First-principles data

ordered Cd0.25Hg0.25Zn0.5S (space group I-42m, #121)
functional: WC
remark: doubtful: it includes the strain energy of another functional's geometry
formation energy: -0.6 eV per atom

LiICl2 (space group P63/mmc, #194)
functional: WC
theoretical smallest direct gap: 0.873 eV